First-principles data

When a ruthenium interstitial in α-aluminum(III) oxide (charge +3, spin 1/2, about C1 symmetry, nucleus: O with 3 Al at 1.86 to 2.08 Å and 1 Ru at 1.93 Å, 1.93 Å from the atom with the most spin) is calculated with r²SCAN on HSE06 geometries, the quadrupole coupling eQVzz/h of ¹⁷O is 4.17 MHz and the net spin on the atom (in its Voronoi cell) is 0.043 electrons.
We ran r²SCAN on HSE06 geometries on a calcium substitutional on hafnium adjacent to a tungsten substitutional on hafnium in monoclinic hafnium(IV) oxide (P2₁/c, no. 14) (charge +1, spin 1/2, about C1 symmetry, nucleus: O with 2 Hf at 2.09 to 2.22 Å and 1 Ca at 2.27 Å, with the most spin) (remark: this charge is never the stable one) and found that its quadrupole coupling eQVzz/h of ¹⁷O is -13.2 MHz and its net spin on the atom (in its Voronoi cell) is 0.744 electrons.
When a fluorine substitutional on oxygen adjacent to an iron substitutional on gallium in monoclinic gallium sesquioxide (charge +1, spin 5/2, on the O site with 3 Ga at a mean 1.91 Å and the Ga site with 6 O at a mean 2.00 Å, about C1 symmetry, nucleus: O with 2 Ga at 1.84 to 1.85 Å and 1 Fe at 1.93 Å, 1.93 Å from the atom with the most spin) is calculated with r²SCAN on HSE06 geometries, the quadrupole coupling eQVzz/h of ¹⁷O is 5.38 MHz and the net spin on the atom (in its Voronoi cell) is 0.146 electrons.